Calculated properties

## Zr<sub>4</sub>RuIr<sub>3</sub> (No. 139)
r²SCAN results
4d-projected local density of states at the Fermi level per eV per zirconium atom: 0.55
4d-projected local density of states at the Fermi level per eV per ruthenium atom: 0.56
5d-projected local density of states at the Fermi level per eV per iridium atom: 0.44

## C<sub>12</sub>H<sub>8</sub>ClNO<sub>5</sub>S (No. 2)
HSE results
calculated E<sub>g</sub> (direct): 3.22 eV
bandgap calculated with spin–orbit coupling (SOC): 3.22 eV

## LaCuSi (Immm)
r²SCAN results
unscreened Drude plasma frequency ħω_p: 2.20 eV
lowest bare plasma energy over all polarisations: 1.81 eV
position of the lowest plasmon resonance: 13.22 eV
absorptance averaged over the solar spectrum in the opaque limit: 51 %
visible light transmission (VLT) through a 10 nm film: 28 %
width of the hyperbolic frequency range: 0.00 eV

## SrYScTe<sub>4</sub> (No. 10)
HSE results
calculated band-gap energy: 1.02 eV

## La4PSeS2 (P2/m)
r²SCAN+rVV10 results
width of the hyperbolic frequency range: 0.00 eV
mean imaginary dielectric constant ε₂ due to interband transitions at wavelengths of 800 to 2500 nm: 6.3

## La2RhPd3Ge4 (P-4m2)
r²SCAN results
shear elastic modulus: 31.7 GPa
Young's modulus E: 87.4 GPa
Poisson coefficient: 0.38
crystallographic density D<sub>x</sub>: 8.54 g/cc
bulk modulus (K): 121 GPa
universal anisotropy index A^U: 2.8

## Ti5MnRh6 (P2/m)
r²SCAN results
Bader volume averaged over Ti sites: 9.4 Å^3
Bader volume averaged over Mn sites: 11.5 Å^3
Bader volume averaged over Rh sites: 19.5 Å^3

## RbCoMoCl<sub>6</sub> (No. 5)
r²SCAN+U+rVV10 results
Bader volume averaged over Rb sites: 28.3 Å^3
Bader volume averaged over Co sites: 10.5 Å^3
Bader volume averaged over Mo sites: 14.0 Å^3
Bader volume averaged over Cl sites: 30.1 Å^3